{"compound": "Mo on AlSb(110)", "method": "r2SCAN with HSE06 band edges", "remark": "this method failed a lab check: a barrier's change between two contacts on one III–V crystal; this method failed a lab check: a barrier's change between two nitrides or other such compounds on Si or Ge", "electron barrier [eV]": 0.75, "hole barrier [eV]": 0.82}